| Formula | Symmetry | Theory | Result |
|---|---|---|---|
| orthorhombic MnGdKTe3 | Cmcm, no. 63 | r²SCAN+rVV10 shifted to the HSE06 gap | refractive index along the a axis at 589 nm 3.04; RI at 589 nm (along b) 2.68; refractive index for 589 nm light polarised parallel to the c-axis 3.09 |
| rhombohedral Bi2ZnK2Cs2 | R-3m, no. 166 | r²SCAN+rVV10 shifted to the HSE06 gap | ordinary refractive index at 589 nm 2.85; refractive index for 589 nm light polarised parallel to the c-axis 4.19 |
| orthorhombic PaCuTlTe3 | Cmcm, no. 63 | r²SCAN+rVV10 shifted to the HSE06 gap | refractive index along the a axis at 589 nm 3.39; RI at 589 nm (along b) 3.13; refractive index for 589 nm light polarised parallel to the c-axis 3.37 |
| monoclinic HfYF7 | P21, no. 4 | r²SCAN shifted to the HSE06 gap | refractive index at 589 nm for light polarized at 6° to a 1.47; RI at 589 nm (along b) 1.47; refractive index at 589 nm for light polarized nearly perpendicular to the ab plane 1.48 |